First-principles data

Task: estimate the r2SCAN+rVV10 result for a pseudomorphic Nb film on Au(100) (2 monolayers).
Answer: work function Φ 4.61 eV, shortest adlayer–Au(substrate) interatomic distance, first adlayer 2.89 Å, Bader atomic charge averaged over the first layer 0.62 e, abs(m_s) per atom in the topmost layer, Hirshfeld partitioning 0.00 μ_B and d-band center of the top layer relative to the Fermi level 0.81 eV

Q: What does HSE06 on r2SCAN geometries give for an In atom (bonded to 6 O; 3.07 Å from the defect) at interstitial H (charge -1; as a hydroxyl; nearest metals Ga at 2.5 Å, In at 2.6 Å, Zn at 2.8 Å, Zn at 2.9 Å and In at 3.1 Å) in amorphous InGaZnO4 (remark: such values missed their lab check, which had only other elements; a learned potential made the glass; it may ionize in a larger cell; metals trap two of the electrons, and in HSE06 such forms are almost never as stable as charge +1)?
A: The QCC C_Q for In-115 is 117 MHz.

Q: What does PBEsol ΔSCF on r2SCAN+rVV10 geometries give for a C atom (bonded to 3 H and N; one of 3 alike) of intact adsorbed NMe3 on Si(100)-p(2×2) (clean, buckled dimers) (adsorption density 0.85 nm⁻²)?
A: The C 1s binding energy (referenced to the vacuum level of the adsorbate-free surface, calibrated to one measured line) is 291.14 eV.

Q: What does harmonic transition-state theory on rev-vdW-DF2 give for scission of surface-bound Mo(CO)2(NO) into surface-bound Mo(CO)(NO) and CO on Mo(110) (remark: this method missed its lab check on barriers; the barrier may be far too high, as the path may not begin at the reactant's lowest pose)?
A: The log10(k_f/s⁻¹) at 200 °C is 7.3, the log10(k_f/s⁻¹) at 300 °C is 8.3, the log10(k_f/s⁻¹) at 400 °C is 9.1 and the log10 of the reverse rate coefficient in s⁻¹ per surface site at 300 °C, for unit coverages of the reacting species is 8.3.

Task: estimate the r2SCAN ΔSCF on r2SCAN+rVV10 geometries result for a Cl atom (bonded to 2 Zr of the surface) of reacted SiCl4 (split into Cl3Si (on O and Zr) and Cl (on Zr)) on bare m-ZrO2(-111) surface (adsorption density 0.75 nm⁻²) (remark: not checked against measurements; other products may be lower).
Answer: Cl 2p3/2 binding energy minus that of Cl bonded to Si in gaseous SiCl4 -3.45 eV, initial-state contribution to the Cl 2p3/2 core-level shift relative to Cl bonded to Si in gas-phase SiCl4 -1.67 eV and final-state component ΔE_final of the Cl 2p3/2 shift from Cl bonded to Si in SiCl4 gas -1.78 eV

Task: estimate the HISS result for In on Si's site in 4H-SiC (P63mc) (on the hexagonal site of Si, net spin 1 μB at charge 0 and 0 μB at charge -1) (remark: this method missed its lab check).
Answer: acceptor level (0/−) above E_v 0.57 eV and acceptor level (0/−) below E_c 3.11 eV

Task: estimate the ωB97M-V//ωB97X-D3(BJ) result for gaseous CoCl(CO) (name: carbonylchlorocobalt) (remark: spin-contaminated).
Answer: E(anion, optimized) − E(anion, neutral geometry) -0.25 eV

Task: estimate the r2SCAN+rVV10 result for the etch step (*Ge)2(*GeH)Si(OH) + HF(g) + H2O(g) → (*Ge)2(*GeH)SiF + H2O(g) + H2O(g) (HF replacing OH, with H2O as the proton's relay) on Si0.5Ge0.5(100), with OH on each dimer's Si and H on its Ge, on alternate sides of the row (at the Si that starts bonded to O at 1.66, Ge at 2.39, Ge at 2.39 and Ge at 2.46 Å, whose 1.66 Å bond breaks, 1.22 nm² cell) (remark: one random arrangement of the alloy; the saddle covers only part of the step).
Answer: ZPE(TS) − ZPE(adsorbed reactant) -0.03 eV and ZPE(TS) − ZPE(separated reactants) 0.18 eV

Q: What does r2SCAN ΔSCF on r2SCAN+rVV10 geometries give for a C atom (in C2H6N; bonded to 3 H and N; C-N 1.44 Å) of the adsorbed product of the step Ta(NMe2)5 → Ta(NMe2)4* + NMe2* on adsorbate-free Ru(0001) (adsorption density 0.99 nm⁻²) (remark: not checked against measurements; the product may have lower forms)?
A: The ΔE_B(C 1s) relative to C bound to 3 H and N in PDMAT vapor, vacuum-referenced by adding the adsorbate-free surface's work function is -0.08 eV, the initial-state part of the C 1s shift (relative to C bonded to 3 H and N in gaseous Ta(NMe2)5, after adding the adsorbate-free surface's work function) is 2.23 eV and the final-state (screening) part of the C 1s shift (relative to C bonded to 3 H and N in gaseous Ta(NMe2)5, after adding the adsorbate-free surface's work function) is -2.31 eV.

Task: estimate the RPBE+D4 result for Co at the coincidence interface of Cu(111) with two sheets of graphene (one solute atom per 0.66 nm², matched at 12:13 surface cells, rotated by 16.1°, graphene strained by -1.5% and -1.5%) (remark: not checked against measurements; an idealized interface, with no sites tried inside the graphene).
Answer: segregation energy at the preferred site with respect to the substitutional position in bulk Cu (negative = exothermic) 0.03 eV

Q: What does HSE06 give for an O vacancy in a stack of amorphous HfO2 and amorphous SiO2 between TiN(001) electrodes with 1.7 more O per nm² (9.0 Å from the electrode's outer plane at interface 2 (with the amorphous SiO2) and 1.8 Å from the boundary between the oxides, in the amorphous SiO2, at a site bonded to 2 Si, 8.6×10¹³ per cm²) (remark: one site in one model; only metastable here)?
A: The defect charge state with E_F aligned to the electrode Fermi level is 0.00 e, the number of electrons donated to the metal gate by the defect, Bader partitioning is 0.00 and the shortest distance across the vacancy, Si-Si is 2.43 Å.

Task: estimate the r2SCAN ΔSCF on r2SCAN+rVV10 geometries result for a C atom (in C5H7O2; bonded to 3 H and C; one of 2 alike) of reacted acetylacetone (enol) (split into C5H7O2 (on Hf) and H (on O)) on bare monoclinic HfO2(001) (coverage 0.95 per nm²) (remark: its lab check passed, but had no case like this; the surface is metastable, as it has a lower form; other products may be lower).
Answer: C 1s binding energy (referenced to the vacuum level of the adsorbate-free surface, calibrated to one measured line) 290.96 eV

Q: What does rev-vdW-DF2 give for Ti(CH3)(NH2)Cl3 on the N/Ti-terminated (100) surface of TiN?
A: The nearest surface N distance from adsorbate Ti is 2.17 Å, the shortest adsorbate-surface Ti-Ti bond length is 3.08 Å, the nearest surface Ti distance from adsorbate Cl is 2.48 Å, the nearest surface Ti distance from adsorbate N is 2.13 Å, the d_Ti–C of the adsorbed species is 2.17 Å and the length of the longest Ti-Cl bond within the adsorbed species is 2.45 Å.

Q: What does B2GP-PLYP-D3(BJ)//ωB97X-D3(BJ) give for gaseous AlMe(OSiH3) (name: methyl(siloxo)aluminium) (remark: not checked against measurements)?
A: The vertical ionization energy is 7.44 eV, the adiabatic ionization energy (AIE) is 6.49 eV, the vertical electron affinity is 0.86 eV, the adiabatic electron affinity is 1.16 eV and the anion vertical detachment energy is 1.54 eV.

Task: estimate the r2SCAN with a full core hole result for an O atom (neighbours Ga at 1.82 Å (which has 4 O), Zn at 2.03 Å (4 O), In at 2.13 Å (5 O), Zn at 2.37 Å (5 O)) in amorphous multicomponent oxide with In, Ga and Zn cations in a mole ratio of 1:3:2 (lower-energy rearrangement of defect-free quenched sample 4, with a broadening of 1 eV, photon energies calibrated to the peak measured for ZnO) (remark: such values missed their lab check; a learned potential made the glass).
Answer: oxygen K-edge XAS onset (0.25 Mb cross-section threshold) 532.22 eV, O K-edge XAS centroid (528–548 eV) 538.42 eV, photon energy of the 1st of 3 absorption maxima at the oxygen K edge 534.3 eV, E_peak (O K-edge XAS, 2nd of 3 peaks) 537.5 eV and hν at O K-edge XAS peak 3 of 3 539.4 eV

Q: What does r2SCAN+rVV10 give for the reaction Cl* + H* → HCl(g) (recombinative desorption) at the two atoms of one dimer (Si-Cl and Sn-H) on otherwise clean Si(001)-2×1 (2.36 nm² cell) (remark: not checked against measurements)?
A: The net reaction energy to the desorbed, separated products is 2.10 eV, the pre-desorption reaction energy (to adsorbed products) is 1.73 eV and the energy needed to release the adsorbed product into the gas phase is 0.37 eV.

Q: What does rev-vdW-DF2 give for the reaction RhCl(PF3)2(g) + O2(g) → Rh(s) + 2 POF3(g) + 1/2 Cl2(g) (remark: this method missed its lab check, putting depositions too far uphill)?
A: The electronic reaction energy ΔE_r is -4.79 eV, the ΔG_rxn (200 °C, each gas at 1 bar) is -4.89 eV, the ΔG_rxn (300 °C, each gas at 1 bar) is -4.90 eV and the ΔG_rxn (400 °C, each gas at 1 bar) is -4.92 eV.

Q: What does HSE06 ΔSCF on r2SCAN+rVV10 geometries give for an Al atom (bonded to 2 C and Cl, and to N of the surface) of intact adsorbed AlMe2Cl on clean AlN(10-10) surface (adsorption density 1.08 nm⁻²) (remark: not checked against measurements; at best metastable, as a reacted form is lower)?
A: The Al 2p3/2 BE shift from the vapor-phase Me2AlCl value for Al with bonds to 2 C and Cl is -0.92 eV.

Q: What does rev-vdW-DF2 give for an ordered monolayer of the carboxylic acid C9H18O2 (R-COOH → RCOO* + H*, R = octyl, H* on a surface anion) on clean (001) surface of monoclinic WO3 (packing density 3.69 molecules/nm², 2 per supercell) (remark: not checked against measurements; protons moved, so the layer isn't quite the equation's product)?
A: The reaction energy per molecule relative to the uncoated surface and gas-phase molecules (negative = favorable) is -1.87 eV and the reaction energy per unit area relative to the uncoated surface and gas-phase molecules (negative = favorable) is -6.9 eV/nm².

Task: estimate the ωB97M-V//r2SCAN+rVV10 result for the reaction SiMe3(NMe2) → SiC5H15N(H)* (in which the surface's O-H bond parts, with what it took from the surface in brackets; SiMe3(NMe2) = (dimethylamino)trimethylsilane) on amorphous Ta2O5 with 4.7 OH per nm² (1.27 nm² cell) (remark: not checked against measurements; one patch of a glass that a learned potential made; the slab has a lower form).
Answer: energy of the adsorbed products relative to the separated reactants -1.42 eV

Q: What does PBEsol give for a random distribution of Mo on the Al sublattice of RuAl (#221) (Al-site fraction 6%, overall site fraction 2.8/100)?
A: The N(E_F) is 0.75 states/(eV atom).

Task: estimate the r2SCAN-D4//ωB97X-D3(BJ) result for gaseous YCl3 (name: yttrium trichloride) (remark: not checked against measurements).
Answer: vertical ionization energy 10.68 eV, adiabatic ionization energy (AIE) 10.32 eV, vertical electron affinity 1.50 eV, adiabatic electron affinity 1.59 eV and anion vertical detachment energy 1.72 eV

Q: What does rev-vdW-DF2 give for a pseudomorphic Mo film on Pd(111) (remark: the same calculation in r2SCAN+rVV10 missed its lab check on wetting)?
A: The layer 1 addition energy per atom, relative to the equilibrium bulk metal (negative: wets) is 0.53 eV, the ΔE per atom for adding monolayer 2 from unstrained bulk metal is 0.22 eV, the ΔE per atom for adding monolayer 3 from unstrained bulk metal is 0.32 eV, the change in surface energy on adding the first monolayer, relative to the bulk metal is 1.27 J m-2, the energy released per atom on forming the first monolayer from free gas-phase atoms (positive if exothermic) is 6.23 eV and the burial energy per atom of the first monolayer, below the substrate's top layer is -0.86 eV.

Q: What does B3LYP-D4/C-PCM give for the third transition state in the aqueous cleavage of the Si-N bond of SiF3-NHSiH3 (a cluster model of silicon nitride) by F⁻ (1 further explicit water, etchant at 1 mol/L, associative path; at this point: Si-N breaks)?
A: The Si–N distance to the leaving group is 3.122 Å and the magnitude of the imaginary wavenumber is 66 1/cm.

Task: estimate the HSE06 result for Cr on W's site beside O on Se's site in free-standing monolayer 2H-WSe2 (remark: such sites, shapes and spins missed their lab check).
Answer: Bader charge of O for the defect in charge state -2 -1.18 e

Task: estimate the ωB97X-D3(BJ) result for gaseous W(CO)4(PH3) (name: tetracarbonyl(phosphine)tungsten).
Answer: shortest distance from the central tungsten atom to a ligand carbon atom 1.936 Å, center-to-ligand d_max(W–C) 2.051 Å, internuclear separation R(W–P) 2.460 Å, minimum bond angle θ(C–W–C) 89 deg, largest carbon–tungsten–carbon bond angle 177 deg and smallest carbon–tungsten–phosphorus angle 90 deg

Q: What does HSE06-D3(BJ)//r2SCAN+rVV10 give for the etch step (*O)3Ti(OH) + HF(g) → (*O)3TiF + H2O(g) (HF replacing OH; Ti in place of the reacting Si atom) on hydroxylated α-cristobalite SiO2(101) (4.9 OH/nm², single silanols) (simulation box with 1.63 nm² in-plane area) (remark: r2SCAN+rVV10 missed its lab check on barriers; a higher saddle may lie on the way; the saddle covers only a later part of the step; the saddle covers only part of the step)?
A: The reverse activation energy relative to the adsorbed products is 0.20 eV.

Q: What does PBEsol give for the 8-formula-unit CaTiO3 perovskite supercell with 5 Sn substituted for Ti (one SQS supercell relaxed to zero stress, P1 symmetry, pseudocubic a ≤ b ≤ c) (remark: the same calculation in PBEsol on the r2SCAN+rVV10 structure missed its lab check)?
A: The aa component of the electronic dielectric tensor is 4.79, the b-axis optical permittivity is 4.84 and the optical permittivity ε_∞ along c is 4.79.

Q: What does HISS give for Al substituting for In, with H added, near the a-HfO2/a-In2O3 interface (z = 3.0 Å into amorphous In2O3, with z = 0 at interface 1) (remark: one site in one model; not checked against measurements)?
A: The passivation energy with respect to molecular H2 for E_F at midgap of amorphous In2O3 (exothermic < 0) is -2.48 eV.

Task: estimate the r2SCAN result for an O atom (bonded to 1 In, 1 Ga and 2 Zn; 3.44 Å from the defect) at an O vacancy holding two H (charge +2; as one H on metal and a hydroxyl; the missing O was bonded to 3 In; nearest metals In at 2.0 Å, In at 2.3 Å, In at 2.6 Å, In at 2.9 Å and In at 3.3 Å) in amorphous multicomponent oxide with In, Ga and Zn cations in a mole ratio of 5:1:6 (remark: such values missed their lab check; a learned potential made the glass).
Answer: C_Q(¹⁷O) 2.43 MHz and asymmetry parameter η of the electric field gradient tensor 0.61

Task: estimate the r2SCAN + transition-state theory with r2SCAN vibrations result for HfSi2 (Cmcm) (stoichiometric crystal) (remark: this method missed its lab check on diffusion in compounds; a lower path may exist).
Answer: -d ln D/d(1/k_BT) at 300 °C, D being the net-transport (not tracer) diffusivity of Si along a 2.18 eV, base-10 logarithm of the net-transport diffusion coefficient of silicon along [100], as distinct from its tracer value, in cm²/s at 100 °C -31.0, base-10 logarithm of the net-transport diffusion coefficient of silicon along [100], as distinct from its tracer value, in cm²/s at 300 °C -20.8, base-10 logarithm of the net-transport diffusion coefficient of silicon along [100], as distinct from its tracer value, in cm²/s at 400 °C -17.9, pre-exponential factor of the net-transport (not tracer) diffusion coefficient of Si along a 0.03 cm²/s and V_a of D_Si parallel to the a-axis (net-transport diffusivity, not tracer) 0.79 atomic volumes

Task: estimate the r2SCAN with semicore states result for an O atom (bonded to 2 In, 1 Ga and 1 Zn at 1.86 to 2.33 Å) in amorphous multicomponent oxide with In, Ga and Zn cations in a mole ratio of 4:2:3 (pristine, quenched model 3) (remark: such values missed their lab check; a learned potential made the glass).
Answer: C_Q(¹⁷O) -2.45 MHz